Simulation summary

Al₃Ir₂NiScTi₂ (space group Amm2, orthorhombic) was studied in r²SCAN, where its reflectance (450 nm) equals 51 %, its reflectance (550 nm) equals 53 %, its reflectance (633 nm) equals 56 % and its reflectance (650 nm) equals 57 %. GaRh₂Y₂ (space group Immm, orthorhombic) was studied in r²SCAN, where its reflectance (450 nm) equals 45 %, its reflectance (550 nm) equals 44 %, its reflectance (633 nm) equals 51 % and its reflectance (650 nm) equals 51 %. La₄Pd₂Sn₅ (space group C2/m, monoclinic) was studied in r²SCAN, where its reflectance (450 nm) equals 46 %, its reflectance (550 nm) equals 53 %, its reflectance (633 nm) equals 52 % and its reflectance (650 nm) equals 52 %. GeLaOZn (space group P4/nmm, tetragonal) was studied in r²SCAN, where its reflectance (450 nm) equals 46 %, its reflectance (550 nm) equals 31 %, its reflectance (633 nm) equals 22 % and its reflectance (650 nm) equals 20 %. Ge₂Ir₂La (space group P4/nmm, tetragonal) was studied in r²SCAN, where its reflectance (450 nm) equals 43 %, its reflectance (550 nm) equals 49 %, its reflectance (633 nm) equals 51 % and its reflectance (650 nm) equals 51 %. Within r²SCAN, As₂InPd₇Sb₂ (space group I4/mmm, tetragonal) is found to have a reflectance (450 nm) of 62 %, a reflectance (550 nm) of 66 %, a reflectance (633 nm) of 68 % and a reflectance (650 nm) of 69 %. Within r²SCAN, As₂PSbZr₄ (space group P-6m2, hexagonal) is found to have a reflectance (450 nm) of 42 %, a reflectance (550 nm) of 48 %, a reflectance (633 nm) of 55 % and a reflectance (650 nm) of 56 %. Nb₂VW₈ (space group C2/m, monoclinic) was studied in r²SCAN, where its reflectance (450 nm) equals 54 %, its reflectance (550 nm) equals 56 %, its reflectance (633 nm) equals 59 % and its reflectance (650 nm) equals 59 %. Within r²SCAN, Ag₅Au₄Sn (space group C2/m, monoclinic) is found to have a reflectance (450 nm) of 61 %, a reflectance (550 nm) of 74 %, a reflectance (633 nm) of 79 % and a reflectance (650 nm) of 80 %. AgAlAu₂ (space group I4/mmm, tetragonal) was studied in r²SCAN, where its reflectance (450 nm) equals 63 %, its reflectance (550 nm) equals 67 %, its reflectance (633 nm) equals 71 % and its reflectance (650 nm) equals 72 %. Ca2Zn7Al (space group P-4m2) was studied in r²SCAN, where its reflectance (450 nm) equals 52 %, its reflectance (550 nm) equals 70 %, its reflectance (633 nm) equals 70 % and its reflectance (650 nm) equals 71 %. AgCHf₂Ti (space group P4/mmm, tetragonal) was studied in r²SCAN, where its reflectance (450 nm) equals 49 %, its reflectance (550 nm) equals 46 %, its reflectance (633 nm) equals 46 % and its reflectance (650 nm) equals 46 %. Within r²SCAN, CrCo2Os (space group Cmcm) is found to have a reflectance (450 nm) of 68 %, a reflectance (550 nm) of 69 %, a reflectance (633 nm) of 68 % and a reflectance (650 nm) of 68 %. AuIrMg₂ (space group P4/mmm, tetragonal) was studied in r²SCAN, where its reflectance (450 nm) equals 53 %, its reflectance (550 nm) equals 65 %, its reflectance (633 nm) equals 73 % and its reflectance (650 nm) equals 73 %. Ti4Te5S (space group C2/m) was studied in r²SCAN, where its reflectance (450 nm) equals 40 %, its reflectance (550 nm) equals 43 %, its reflectance (633 nm) equals 45 % and its reflectance (650 nm) equals 46 %. Within r²SCAN, Ru₆Si₅Zn (space group Immm, orthorhombic) is found to have a reflectance (450 nm) of 42 %, a reflectance (550 nm) of 38 %, a reflectance (633 nm) of 32 % and a reflectance (650 nm) of 30 %. Hf₃NTa₃ (space group Fd-3m, cubic) was studied in r²SCAN, where its reflectance (450 nm) equals 52 %, its reflectance (550 nm) equals 49 %, its reflectance (633 nm) equals 52 % and its reflectance (650 nm) equals 52 %. HfNi5Ge (space group P4/mmm) was studied in r²SCAN, where its reflectance (450 nm) equals 58 %, its reflectance (550 nm) equals 62 %, its reflectance (633 nm) equals 63 % and its reflectance (650 nm) equals 63 %. Within r²SCAN, NbPdPt6 (space group Fmmm) is found to have a reflectance (450 nm) of 65 %, a reflectance (550 nm) of 65 %, a reflectance (633 nm) of 68 % and a reflectance (650 nm) of 69 %. Cu₁₀InSr (space group Pmmm, orthorhombic) was studied in r²SCAN, where its reflectance (450 nm) equals 59 %, its reflectance (550 nm) equals 65 %, its reflectance (633 nm) equals 70 % and its reflectance (650 nm) equals 72 %. Within r²SCAN, CuPdTiZn (space group F-43m, cubic) is found to have a reflectance (450 nm) of 36 %, a reflectance (550 nm) of 44 %, a reflectance (633 nm) of 50 % and a reflectance (650 nm) of 51 %. Hf2Au6Zn (space group C2/m) was studied in r²SCAN, where its reflectance (450 nm) equals 49 %, its reflectance (550 nm) equals 48 %, its reflectance (633 nm) equals 49 % and its reflectance (650 nm) equals 50 %. CuPbSm (space group P6₃/mmc, hexagonal) was studied in r²SCAN, where its reflectance (450 nm) equals 37 %, its reflectance (550 nm) equals 45 %, its reflectance (633 nm) equals 52 % and its reflectance (650 nm) equals 55 %. Ga₂Tb (space group P6/mmm, hexagonal) was studied in r²SCAN, where its reflectance (450 nm) equals 44 %, its reflectance (550 nm) equals 45 %, its reflectance (633 nm) equals 48 % and its reflectance (650 nm) equals 51 %. Rh₂SiTa (space group I4/mmm, tetragonal) was studied in r²SCAN, where its reflectance (450 nm) equals 50 %, its reflectance (550 nm) equals 52 %, its reflectance (633 nm) equals 50 % and its reflectance (650 nm) equals 50 %. InIrRhTi (space group I-4m2, tetragonal) was studied in r²SCAN, where its reflectance (450 nm) equals 56 %, its reflectance (550 nm) equals 52 %, its reflectance (633 nm) equals 52 % and its reflectance (650 nm) equals 52 %. BaRh3As2 (space group C2/m) was studied in r²SCAN, where its reflectance (450 nm) equals 45 %, its reflectance (550 nm) equals 52 %, its reflectance (633 nm) equals 54 % and its reflectance (650 nm) equals 55 %. Ca₃Rh₉Si₂Sn₃ (space group P-62m, hexagonal) was studied in r²SCAN, where its reflectance (450 nm) equals 50 %, its reflectance (550 nm) equals 52 %, its reflectance (633 nm) equals 52 % and its reflectance (650 nm) equals 52 %. Within r²SCAN, AgGa₂InSc₄ (space group R-3m, rhombohedral) is found to have a reflectance (450 nm) of 49 %, a reflectance (550 nm) of 50 %, a reflectance (633 nm) of 52 % and a reflectance (650 nm) of 53 %. CTiV (space group I-42d, tetragonal) was studied in r²SCAN, where its reflectance (450 nm) equals 48 %, its reflectance (550 nm) equals 51 %, its reflectance (633 nm) equals 52 % and its reflectance (650 nm) equals 53 %. Within r²SCAN, Hf6CuSn2 (space group P-62m) is found to have a reflectance (450 nm) of 47 %, a reflectance (550 nm) of 52 %, a reflectance (633 nm) of 54 % and a reflectance (650 nm) of 55 %. Within r²SCAN, Cu₂Ni (space group Pnma, orthorhombic) is found to have a reflectance (450 nm) of 58 %, a reflectance (550 nm) of 61 %, a reflectance (633 nm) of 64 % and a reflectance (650 nm) of 64 %.